LAK predicts that TiGeSi2N4O2 (space group P1) (remark: doubtful: it includes the strain energy of another functional's geometry) has a mixing energy relative to GeSiN2O and TiSiN2O in the Cc structure of 10.12 meV per atom.